Crystal  Symmetry  Case  Theory  Result
orthorhombic ordered Hf₀.₅Ti₀.₅Si  No. 26  1/1 SL  r2SCAN  density ρ 7.367 g/cc; ⟨d_NN⟩ 2.525 Å; unit cell dimension a 3.702 Å; cell length b 5.122 Å; c 6.716 Å; Ti–neighbour distance averaged over the 7 closest atoms 2.685 Å
CuAu-ordered Ga₀.₅In₀.₅Sb  No. 115  -  PBE  density ρ 5.349 g/cc; ⟨d_NN⟩ 2.754 Å; unit cell dimension a 4.544 Å; c 6.436 Å; In–neighbour distance averaged over the 4 closest atoms 2.848 Å
hexagonal Mg₂ZnCuO₄  No. 187  2/2 SL  PBEsol  density ρ 4.556 g/cc; ⟨d_NN⟩ 2.013 Å; unit cell dimension a 3.487 Å; c 16.72 Å; Zn–neighbour distance averaged over the 5 closest atoms 2.059 Å; Cu–neighbour distance averaged over the 5 closest atoms 2.028 Å
WMoSe2TeS  P3m1  2 + 2 superlattice  rev-vdW-DF2  density ρ 7.886 g/cc; ⟨d_NN⟩ 2.538 Å; unit cell dimension a 3.323 Å; c 26.31 Å; Te–neighbour distance averaged over the 3 closest atoms 2.711 Å; S–neighbour distance averaged over the 3 closest atoms 2.442 Å